Calculated properties

Formula; Space group; System; Method; Remark; Lowest principal value of the migration dipole tensor, P_saddle − ⟨P_ground⟩ with the ground state averaged over its orientations (positive when it dilates the lattice) [eV]; Middle principal value of the elastic dipole difference between the transition state and the orientational average of the ground state, positive for expansion [eV]; Maximum eigenvalue of the elastic dipole difference P_saddle − ⟨P_gs⟩, with ⟨ ⟩ the average over orientations (positive = expansive) [eV]
HfO2; Pca2_1, #29; Ag_i migration, path: the lowest for long-range travel along one line, charge 0; PBEsol; "a rival form or path lies close; the supercell may bias an open shell's anisotropy; not checked against measurements"; -4.0; 6.7; 8.2
MnP-type NiSi; Pnma; Nb migration by the vacancy mechanism, path: the lowest for long-range travel along one line, on Ni's site, paired with a vacancy of Ni; PBEsol; "a rival form or path lies close; not checked against measurements"; -3.9; 0.0; 17.1
monoclinic ZrO2; -; H_i migration, path: the lowest for long-range travel within one plane, charge +1; HSE06; "a rival form or path lies close; not checked against measurements"; -4.1; 1.8; 6.4
4H-SiC; -; Ga_i migration, path: the lowest for long-range travel within one plane, charge +3; PBEsol; "a rival form or path lies close; not checked against measurements"; -5.5; -0.2; 12.2
alpha-quartz GeO2; P3121; Cl migration by the vacancy mechanism, path: the lowest for long-range travel along one line, on O's site, paired with a vacancy of O, charge +1; HSE06; "a rival form or path lies close; not checked against measurements"; -4.0; -0.3; 0.9
Ge-I; -; C_i migration, path: the lowest for long-range travel, charge 0; r2SCAN; this method missed its lab check; -3.6; -1.5; 9.4
hcp Ru; -; Ru-vacancy-assisted migration of Ru-site Sn, path: the lowest for long-range travel; r2SCAN; "a rival form or path lies close; the same calculation in PBEsol missed its lab check"; -0.9; 7.2; 11.9
β-Si3N4; P6_3/m, #176; Mn_i migration, path: the lowest for long-range travel along one line, charge 0; HSE06; "the supercell may bias an open shell's anisotropy; not checked against measurements"; -1.9; 0.3; 5.9
c-In2O3; -; Ge_i migration, path: the lowest for long-range travel, charge +2; PBEsol; "a rival form or path lies close; not checked against measurements"; -2.6; 0.1; 12.3
wurtzite GaN; P63mc; Al migration by the interstitial mechanism, path: the lowest for long-range travel within one plane, charge +3; HSE06; not checked against measurements; 2.8; 6.7; 15.5
alpha-Al2O3; R-3c; Mg migration by the interstitial mechanism, path: the lowest for long-range travel, charge +2; r2SCAN; not checked against measurements; 5.8; 10.2; 31.4
zinc-blende SiGe; F-43m, #216; Zr_i migration, an ordered alloy, path: the lowest for long-range travel, charge 0; r2SCAN; "a doubtful electronic state; not checked against measurements"; -2.7; 4.9; 16.2
β-Ga2O3; -; Ga-vacancy-assisted migration of Ga-site Ge, path: the lowest for long-range travel along one line, charge -2; HSE06; not checked against measurements; -8.1; -4.9; 10.7